According to DFT-r2SCAN, K2AgIn3F12 in R-3m has an electron density-of-states effective mass of 0.60 m_0, an electron effective density of states (Nc) at 300 K of 1.2e+19 per cm³, a ΔE to next CB of 3.06 eV, a valence band DOS mass of 33 m_0, a VB effective density of states at 300 K of 4.7e+21 per cm³ and an energy separation between the two highest valence bands of 0.00 eV.
At the r²SCAN+U shifted to the HSE06 gap level, Al2Ca2MnO13Si3 in P21/m shows a static refractive index n(0) of 1.81, a high-frequency dielectric constant ε_∞ of 3.29, an index of refraction at 589 nm of 1.86, a double refraction at long wavelengths of 0.044, a double refraction for 589 nm light of 0.068 and a direct optical absorption onset E_onset at 1 μm⁻¹ of 1.50 eV.
According to DFT-r2SCAN, cesium molybdenyl iodate in Pna21 has a distance to the convex hull of 0.0 meV/atom, a cohesion energy of 4.24 eV/atom, a density ρ of 4.85 g/cm³ and a DFT+SOC formation energy of -1.502 eV/atom.
At the DFT-r2SCAN level, Al8Ir2Mo in Immm shows a ρλ along the worst axis of 150 ×10⁻¹⁶ Ω m² and a degree of transport spin polarisation of 27 %.
According to r²SCAN+rVV10, Ge2InTe3Y6 in C2/m has an avg. Im ε_inter for λ from 800 to 2500 nm of 16.
According to DFT-r2SCAN, Ca2GeSn in P21/m has a Ge 4p orbital occupancy per atom of 3.6 and a band center ε_4p − E_F of occupied Ge states of -2.47 eV.
According to DFT-HSE06, O4PZr in Cm has a theoretical electronic band gap of 4.74 eV.
At the r²SCAN+rVV10 level, Cl4CsSb in C2/m shows a chlorine 3p band centre (filled states only, valence band top at zero) of -1.95 eV.
At the r²SCAN+rVV10 level, mercury(I) perrhenate in P21/c shows a mean atomic volume of 16.4 Å^3/atom.
According to DFT-r2SCAN, Mn2RuSi in Pmm2 has a Bader volume averaged over Mn sites of 10.8 Å3, a Bader volume averaged over Ru sites of 16.5 Å3 and a Bader volume averaged over Si sites of 13.0 Å3.
At the DFT-r2SCAN level, LaPt3Ge in Cmcm shows a size of the Ge NMR quadrupolar coupling C_Q of 30.7 MHz and a frequency of the uppermost Ge NQR line of 4.97 MHz.
At the DFT-r2SCAN level, F7Rb3Ti in P4/mbm shows a shear modulus μ of 13.6 GPa, an elastic modulus of 35.4 GPa, a Poisson's ratio σ of 0.30, a density ρ of 3.74 g/cm³, a K of 28.9 GPa and a universal anisotropy index A^U of 2.3. In the lab, F7Rb3Ti (phase not stated) shows a density of 3.63 g/cm³.
According to DFT-HSE06, B3H14Li2N in Pnma has a theoretical direct band gap of 7.83 eV and a theoretical SOC-corrected band gap of 7.83 eV.
According to DFT-r2SCAN, ZnGa3Al3 in P63/m has a ΔE_f of 0.14 eV/atom.
At the DFT-r2SCAN level, BiCa2O5Zn in Cmc21 shows a size of the Zn NMR quadrupolar coupling C_Q of 9.39 MHz and a frequency of the uppermost Zn NQR line of 2.65 MHz.
According to DFT-r2SCAN, BiHf2Ta in P4/mmm has a spectral position of the reflectivity minimum of 500 nm and a reflectivity at the dip of 47 %.
At the DFT-r2SCAN level, GaLa2Ru2 in C2/c shows a ρλ along the worst axis of 55.7 ×10⁻¹⁶ Ω m².
At the DFT-r2SCAN level, Ag2MgZr in P4/mmm shows an average Bader charge of Mg of 1.54 e, an average Bader charge of Zr of 1.26 e and an average Bader charge of Ag of -1.40 e.
According to r²SCAN+U shifted to the HSE06 gap, NiO6Sr2Te in P21/c has a RI at 589 nm (45° from the c axis) of 1.98, a RI at 589 nm (vibration direction 22° from b) of 1.98 and a RI at 589 nm (vibration direction 17° from a) of 1.99.
At the DFT-r2SCAN level, YAg8In3 in P3m1 shows an Y 4d orbital occupancy per atom of 2.1, a band center ε_4d − E_F of occupied Y states of -2.48 eV, an Ag 4d orbital occupancy per atom of 9.8, a band center ε_4d − E_F of occupied Ag states of -4.99 eV, an In 5s orbital occupancy per atom of 1.4 and a band center ε_5s − E_F of occupied In states of -5.19 eV.
According to DFT-r2SCAN, Al8Sc3Zr in P3m1 has a mean atomic volume of 17.9 Å^3/atom.
At the DFT-r2SCAN level, Ba3C2N4 in Immm shows a DOS at the Fermi level of 0.12 per eV per atom.
According to DFT-r2SCAN, CoNiRhV in Pmmm has a size of the Co NMR quadrupolar coupling C_Q of 24.1 MHz, a frequency of the uppermost Co NQR line of 4.65 MHz, a V_zz(Ni) of 1.92 ×10²¹ V/m², a Ni-site field-gradient asymmetry parameter of 0.76, a size of the Ni NMR quadrupolar coupling C_Q of 7.51 MHz and a frequency of the uppermost Ni NQR line of 4.10 MHz.
At the DFT-r2SCAN level, CrN4Sr3 in Pbca shows a B/G of 2.00, a longitudinal speed of sound of 5.17 km s⁻¹, a transverse sound velocity of 2.83 km s⁻¹, an average sound speed v_avg of 3.15 km s⁻¹, a T_Debye of 365 K and a κ_L,min of 0.91 W m-1 K-1.